{"compound": "monoclinic hafnia", "system": "N_{O}-S_{O} associate, charge 0, spin 1/2, on the O site with 4 Hf at a mean 2.20 Å and the O site with 3 Hf at a mean 2.08 Å, about C1 symmetry, nucleus: Hf with 6 O at 2.04 to 2.25 Å and 1 N at 2.33 Å, 2.33 Å from the atom with the most spin", "method": "DFT-HSE06", "remark": "this charge is never the stable one", "integrated spin magnetization in the atom's Voronoi volume [electrons]": 0.039, "s-orbital spin population in the atom's PAW sphere [electrons]": 0.001, "p-orbital spin population in the atom's PAW sphere [electrons]": 0.004, "d-orbital spin population in the atom's PAW sphere [electrons]": 0.028}
{"compound": "zinc blende silicon carbide", "system": "Pt_{Si}, 3C polytype, charge -1, spin 3/2, about Td symmetry, nucleus: Si with 4 C at 1.87 to 1.89 Å, 6.17 Å from the atom with the most spin, mean of 12 alike", "method": "DFT-HSE06", "integrated spin magnetization in the atom's Voronoi volume [electrons]": 0.004, "p-orbital spin population in the atom's PAW sphere [electrons]": 0.002}